DFT results

rev-vdW-DF2 predicts that the band of the O-H stretch of hydrogen-bonded OH bonded to Si (the lower in wavenumber of 2 such; one mode per cell) at the reacting site after the step O-H* + RuCpEt(CO)2 → O-Ru(C5H5)(CO)2* + C2H6 on α-cristobalite SiO2(101) surface with 4.9 single silanol groups per nm² (1.6 nm² cell) (remark: the product may have lower forms) has a mean internuclear distance r of the bonds taking part in the stretch of 0.993 angstrom.